compound, space group, case, theory, remark, surface energy σ [J/m^2]
(110) Sc4ZrNi5 surface, #123, slab thickness = 8.8 Å, r2SCAN+rVV10, -, 1.6
(110) SrMg2CrN4 surface, #31, slab thickness = 8.8 Å, MS-PBEl, doubtful: it includes the strain energy of another functional's geometry, 0.9
Cs5CuSb2, R-3m, "(11-20) surface, 12.7 Å film", PET-MAD-S 1.6 (machine-learned potential), -, 0.2
Mn3Ga4, R-3m, "(0001) surface, 6.5 Å film", GGA-PBEsol, -, 1.6